Calculated properties

Calculations on a Rh substitutional on In (Rh_In) in c-In2O3 (at the In site with 6 O neighbors (average distance 2.18 Å), spin moment 1 μB in the +1 charge state and 0 μB in the 0 charge state) with HSE06 (remark: the host also self-traps holes; such barriers missed their lab check, and real ones can be far lower) yield a classical hole-capture energy barrier from the crossing of the configuration-coordinate curves, initial charge 0 of 0.26 eV and a nonradiative hole capture barrier in the Marcus approximation, charge state 0 before capture of 0.19 eV.
With HSE06, we obtain for a substitutional Sn dopant next to a substitutional Zn dopant (Sn_Si–Zn_Si) in Si (net spin moment: 1 μB for charge -1, 0 μB for charge -2) (remark: from an extrapolated curve; such barriers missed their lab check, and real ones can be far lower) a classical hole-capture energy barrier from the crossing of the configuration-coordinate curves, initial charge -2 of 1.87 eV.
With HISS, we obtain for a Ca substitutional on Ga next to a Mn substitutional on Ga (Ca_Ga–Mn_Ga) in gallium nitride GaN (net spin moment: 3 μB for charge 0, 4 μB for charge -1) (remark: from an extrapolated curve; such barriers missed their lab check, and real ones can be far lower) a classical hole-capture energy barrier from the crossing of the configuration-coordinate curves, initial charge -1 of 0.30 eV.
With r2SCAN, we obtain for a Cl substitutional on O (Cl_O) in monoclinic ZrO2 (space group P21/c, no. 14) (O sublattice position coordinated by 3 Zr atoms, mean separation 2.09 Å, total spin magnetization 0 μB (charge state +3), 1 μB (charge state +2), metastable state of the +2 defect) (remark: it has rearranged away from the named sites; the same atoms are lower as another defect; one charge is never the lowest (negative U); one vibration describes it poorly; one charge would lose its carrier to a band; the host also self-traps holes; such barriers missed their lab check, and real ones can be far lower) a classical hole-capture energy barrier from the crossing of the configuration-coordinate curves, initial charge +2 of 0.74 eV.